{"formula": "CaMnAlO4", "sg": "Pnma", "case": "element: O", "xc": "r²SCAN", "surface oxygen vacancy formation energy [eV]": 4.69}
{"formula": "NaNd2FeO6", "sg": "P21/c, no. 14", "case": "element: O", "xc": "r2SCAN+U", "surface oxygen vacancy formation energy [eV]": 0.10}
{"formula": "Ca3MoO6", "sg": "R-3c, no. 167", "case": "element: O", "xc": "r²SCAN", "surface oxygen vacancy formation energy [eV]": 4.88}
{"formula": "La2NiO4", "sg": "P42/ncm", "case": "element: O", "xc": "r2SCAN+U", "surface oxygen vacancy formation energy [eV]": 5.09}
{"formula": "K2CuV2O8", "sg": "P21, no. 4", "case": "element: O", "xc": "r2SCAN+U", "surface oxygen vacancy formation energy [eV]": -1.23}
{"formula": "Sr2ScRuO6", "sg": "P21/c, no. 14", "case": "element: O, face: (1 1 2)", "xc": "r²SCAN", "surface oxygen vacancy formation energy [eV]": 2.92}
{"formula": "Sr5V3O13", "sg": "P63/m, no. 176", "xc": "r²SCAN", "surface oxygen vacancy formation energy [eV]": 3.64}
{"formula": "Ba8Bi4Sc3GaO24", "sg": "Pm-3m, no. 221", "case": "element: O", "xc": "r²SCAN", "surface oxygen vacancy formation energy [eV]": 0.71}